MgZn5Y4Mn2 (space group I4mm, no. 107) by HSE06 => density of states within about 0.4 eV of the Fermi level 0.444 states/eV per atom, spin polarisation near the Fermi level -24.99 %, largest spin moment on one atom 4.510 μB